Computed values

| Crystal | System | Method | Remark | S-Al ICOHP (avg.), added S attached to 3 Al [eV] | avg. S-Al bond order from ICOBI, added S on 3 Al |
|---|---|---|---|---|---|
| initially bare Al(100), after adsorbing 0.8 S per nm² | 1.27 nm² cell | r2SCAN+rVV10 | from a provisional projection | -4.44 | 0.65 |